Computed values

1. tetragonal LiMn3Sb2 (lithium manganese antimonide) (No. 129): r²SCAN mean surface energy of the equilibrium shape 0.46 J/m², share of the equilibrium shape on its main form of face 51 %, flatness of the equilibrium shape 2.09, elongation of the equilibrium shape 1, sphericity of the equilibrium shape 0.76, formation energy of a 5 nm particle -0.212 eV per atom
2. Ti2TaRe2Au2 (I4/mmm): r²SCAN calculated band gap 0.00 eV
3. rhombohedral Re4As6S3 (No. 160): r2SCAN+rVV10 energy of formation -0.36 eV/atom
4. orthorhombic RbCuHfS3 (rubidium copper hafnium sulfide) (No. 63): r²SCAN volume 22.4 Å³/atom
5. orthorhombic ordered In0.5Ga0.5Te (No. 61): r2SCAN+rVV10 net moment 0.00 μB/atom
6. hexagonal HfTaC2 (hafnium tantalum carbide) (No. 194): r²SCAN elongation of the equilibrium shape 1.23, flatness of the equilibrium shape 1, share of the equilibrium shape on its main form of face 32 %, mean surface energy of the equilibrium shape 2.61 J/m², formation energy of a 5 nm particle -0.608 eV per atom, sphericity of the equilibrium shape 0.95
7. orthorhombic perovskite lanthanum yttriate: GGA-PBEsol density 6.13 g/cm³, energy above competing phases 25 meV/atom
8. triclinic Ni16Pt16Ge6Si24BAs (No. 1), (001)-oriented surface, no spin: r²SCAN surface energy 0.89 J/m2
9. rhombohedral LiZrTiTaC2S2 (No. 160): r²SCAN energy of formation -1.29 eV/atom
10. zirconium tin carbide MAX phase (No. 194): r²SCAN net moment 0.00 μB/atom
11. orthorhombic LiMgInTeO6 (No. 33): HSE calculated band gap 3.69 eV
12. BaNi2Ge2 (I4/mmm), (103) surface, no spin: r2SCAN+rVV10 surface energy 0.93 J/m2
13. tetragonal PdPtSi (palladium platinum silicide) (No. 119): r²SCAN volume 15.3 Å³/atom
14. orthorhombic Mo5TcGe6Si6 (No. 35): r²SCAN density 7.32 g/cm³, energy above competing phases 18 meV/atom, cohesive energy 5.07 eV/atom, states at Fermi level 0.13 per eV per atom
15. LuPaO4 (Pmmn): HSE calculated band gap 4.50 eV
16. rhombohedral Ba2NbVRe2O14 (No. 146): r²SCAN bulk modulus 65 GPa
17. tetragonal K2CaF4 (potassium calcium fluoride) (No. 139): r²SCAN bulk modulus 42 GPa
18. triclinic Ca2Hf3O8 (calcium hafnium oxide) (No. 2), (201)-oriented surface: RPBE (remark: on (201), next to Hf and O) barrier to splitting gaseous H2 in RPBE 0.38 eV, transition-state energy for splitting H2 in RPBE 0.38 eV
19. rhombohedral intermetallic SrCu9Al4 (No. 166), (0001)-oriented surface: r²SCAN work function 2.33 eV
20. orthorhombic CsPdPtGe2 (cesium palladium platinum germanide) (No. 22): r²SCAN density 7.38 g/cm³, energy above competing phases 18 meV/atom, cohesive energy 4.10 eV/atom, states at Fermi level 0.31 per eV per atom
21. orthorhombic MgZr2O5 (magnesium zirconium oxide) (No. 63): DD-r2SCANH with spin-orbit coupling calculated band gap 7.37 eV
22. Li3SbS4 (I-42m), (101) surface: the study of adsorption in HSE06+D4 (starting from r2SCAN+rVV10's structures) adsorption energy of H by HSE06+D4 0.43 eV
23. rhombohedral YUO4 (yttrium uranium oxide) (No. 166): r²SCAN energy of formation -3.79 eV/atom
24. KBaO(OH) (Cmcm): r2SCAN+rVV10 density 4.14 g/cm³, energy above competing phases 22 meV/atom, cohesive energy 4.24 eV/atom